Calculated properties

Task: estimate the HSEsol+SOC result for TiZrHfTe₅S (No. 1) (remark: doubtful: it includes the strain energy of another functional's geometry).
Answer: excess enthalpy over a mechanical mixture of P312 HfZrTiS₆ and P312 HfZrTiTe₆ 9.414 meV atom⁻¹